Calculated properties

Crystal; System; Method; Remark; Out-of-plane electric field in the film (negative if it opposes the polarization) [MV/cm]
orthorhombic (Pca2_1) Hf0.5Zr0.5O2(001) ferroelectric capacitor with Pt(111) electrodes at zero bias; film thickness 8 cation planes, chemically ordered alloy, face-centered cubic platinum strained in-plane to match the film, atomically sharp interfaces, single-domain state, P measured from cubic fluorite; self-consistent HSE06 on r2SCAN+rVV10 geometries; "not checked against measurements; the electrode is strained by up to 5.7%; an electrode reconstructed; a hybrid is unreliable in the metal"; 2.2